| Compound | Space group | System | Theory | Remark | Result |
|---|---|---|---|---|---|
| Ga7As6Sb | R3m | on the lattice of In7As6Sb | r2SCAN | - | mean distance to the nearest neighbour 2.642 Å; mean distance from the Ga site to its 4 nearest neighbours 2.675 Å |
| CdCN2 | R-3m | under +1.5% shear between [0001] and [11-20] | HSE06 | - | mean distance to the nearest neighbour 1.515 Å; shortest distance from C to its first shell of neighbours 1.226 Å; longest distance from C to its first shell of neighbours 1.226 Å |
| Yb4Sb2O | I4/mmm | constrained to the Eu4Sb2O lattice | PBEsol | doubtful | mean distance to the nearest neighbour 2.723 Å; mean distance from the Yb site to its first shell of neighbours 2.481 Å |
| TiRu2 | Fd-3m | constrained to the TiCo2 lattice | r2SCAN | - | mean distance to the nearest neighbour 2.460 Å; mean distance from the Ru site to its 6 nearest neighbours 2.326 Å |
| GaAl4N5 | I4/m | under uniaxial strain of +1.5% in the [001] direction, other dimensions fixed | r2SCAN | - | mean distance to the nearest neighbour 2.014 Å; shortest distance from N to its first shell of neighbours 2.004 Å; longest distance from N to its first shell of neighbours 2.081 Å |
| AuCuGaAl | Cmme | constrained to the IrCuGaAl lattice | r2SCAN | - | mean distance to the nearest neighbour 2.505 Å; mean distance from the Au site to its 14 nearest neighbours 2.804 Å |
| WMn2Pt | P4/mmm | +1.6% uniaxial strain along [110], other dimensions held | PBEsol | - | mean distance to the nearest neighbour 2.622 Å; shortest distance from Mn to its first shell of neighbours 2.622 Å; longest distance from Mn to its first shell of neighbours 2.729 Å |
| Hg5S2Te3 | Imm2 | constrained to the Cd5S2Te3 lattice | r2SCAN | - | mean distance to the nearest neighbour 2.668 Å; mean distance from the Hg site to its 4 nearest neighbours 2.726 Å |
| Pt5Al | P-62m | constrained to the Pt5In lattice | r2SCAN | - | mean distance to the nearest neighbour 2.813 Å; mean distance from the Al site to its 12 nearest neighbours 2.829 Å |
| CdZnS2 | I-42d | constrained to the MgZnS2 lattice | r2SCAN | - | mean distance to the nearest neighbour 2.348 Å; mean distance from the Cd site to its 4 nearest neighbours 2.496 Å |
| BaCdLa2O5 | Immm | constrained to the BaMgLa2O5 lattice | r2SCAN | - | mean distance to the nearest neighbour 2.294 Å; mean distance from the Cd site to its 2 nearest neighbours 1.945 Å |
| LaAuO2 | R-3m | +1.5% biaxial strain in the (0001) plane, other dimensions held | HSE06 | - | mean distance to the nearest neighbour 2.123 Å; shortest distance from Au to its first shell of neighbours 2.009 Å; longest distance from Au to its first shell of neighbours 2.009 Å |
| scheelite-type YVO4 | - | under uniaxial strain of +2% in the [001] direction, other dimensions fixed | r2SCAN | - | mean distance to the nearest neighbour 1.830 Å; shortest distance from V to its first shell of neighbours 1.725 Å; longest distance from V to its first shell of neighbours 1.725 Å |
| Fe3Ge | Fm-3m | +2.4% uniaxial strain along [111], other dimensions held | r2SCAN | - | mean distance to the nearest neighbour 2.497 Å; shortest distance from Fe to its first shell of neighbours 2.496 Å; longest distance from Fe to its first shell of neighbours 2.554 Å |
| Rh3PtGa2 | P-3m1 | on the lattice of Rh3NiGa2 | r2SCAN | - | mean distance to the nearest neighbour 2.503 Å; mean distance from the Pt site to its 14 nearest neighbours 2.738 Å |
| Tl2SrPb2Se4 | C2/m | on the lattice of Cs2SrPb2Se4 | r2SCAN | - | mean distance to the nearest neighbour 2.935 Å; mean distance from the Tl site to its 14 nearest neighbours 4.154 Å |
| MoPt | P-6m2 | constrained to the MoRu lattice | r2SCAN | - | mean distance to the nearest neighbour 2.725 Å; mean distance from the Pt site to its 12 nearest neighbours 2.739 Å |
| SnPbSi2O8 | Cmm2 | constrained to the SnGeSi2O8 lattice | PBEsol | - | mean distance to the nearest neighbour 1.788 Å; mean distance from the Pb site to its 6 nearest neighbours 2.050 Å |
| Ir2SnPb3 | Pn-3m | under +1.5% shear between [001] and [110] | r2SCAN | - | mean distance to the nearest neighbour 2.840 Å; shortest distance from Ir to its first shell of neighbours 2.837 Å; longest distance from Ir to its first shell of neighbours 2.862 Å |
| B3As2Sb | P3m1 | -2.25% biaxial strain in the (10-10) plane, other dimensions held | r2SCAN | - | mean distance to the nearest neighbour 2.058 Å; shortest distance from As to its first shell of neighbours 2.015 Å; longest distance from As to its first shell of neighbours 2.118 Å |
| HfTa3CN3 | Pm-3m | constrained to the HfZr3CN3 lattice | r2SCAN | - | mean distance to the nearest neighbour 2.300 Å; mean distance from the Ta site to its 6 nearest neighbours 2.300 Å |
| Rb2HfBr4I2 | C2/m | constrained to the Rb2TiBr4I2 lattice | PBEsol | - | mean distance to the nearest neighbour 2.856 Å; mean distance from the Hf site to its 6 nearest neighbours 2.668 Å |
| Nb2C | P-3m1 | -3.6% uniaxial strain along [0001], other dimensions held | r2SCAN | - | mean distance to the nearest neighbour 2.179 Å; shortest distance from C to its first shell of neighbours 2.179 Å; longest distance from C to its first shell of neighbours 2.179 Å |
| CdO | Pnma | on the lattice of HgO | r²SCAN+D3(BJ) | - | mean distance to the nearest neighbour 2.119 Å; mean distance from the Cd site to its 2 nearest neighbours 2.129 Å |
| Hf3Mo2Pd | P4/mmm | constrained to the Nb3Mo2Pd lattice | r2SCAN | - | mean distance to the nearest neighbour 2.773 Å; mean distance from the Hf site to its 14 nearest neighbours 2.975 Å |
| In5GaP4Sb2 | C222 | under uniaxial strain of +1% in the [010] direction, other dimensions fixed | HSE06 | - | mean distance to the nearest neighbour 2.558 Å; shortest distance from In to its first shell of neighbours 2.583 Å; longest distance from In to its first shell of neighbours 2.779 Å |
| CsOsF6 | R-3 | +3% uniaxial strain along [1-100], other dimensions held | HSE06 | - | mean distance to the nearest neighbour 2.047 Å |
| Ag2Al2STeSe2 | C2 | +1% biaxial strain in the (001) plane, other dimensions held | r2SCAN | - | mean distance to the nearest neighbour 2.432 Å; shortest distance from Ag to its first shell of neighbours 2.570 Å; longest distance from Ag to its first shell of neighbours 2.800 Å |
| zinc-blende SiGe | F-43m | under uniaxial strain of +1% in the [110] direction, other dimensions fixed | r2SCAN | - | mean distance to the nearest neighbour 2.404 Å; shortest distance from Si to its first shell of neighbours 2.404 Å; longest distance from Si to its first shell of neighbours 2.413 Å |
| GaGeP | P3m1 | under +3% shear between [0001] and [11-20] | HSE06 | - | mean distance to the nearest neighbour 2.368 Å; shortest distance from Ge to its first shell of neighbours 2.351 Å; longest distance from Ge to its first shell of neighbours 2.473 Å |
| Sr2SeTe | R-3m | constrained to the Ca2SeTe lattice | r2SCAN | - | mean distance to the nearest neighbour 3.046 Å; mean distance from the Sr site to its 6 nearest neighbours 3.080 Å |
| 2H-Ge | - | +2.4% biaxial (0001) strain at constant perpendicular cell length | r2SCAN | - | mean distance to the nearest neighbour 2.485 Å; shortest distance from Ge to its first shell of neighbours 2.485 Å; longest distance from Ge to its first shell of neighbours 2.498 Å |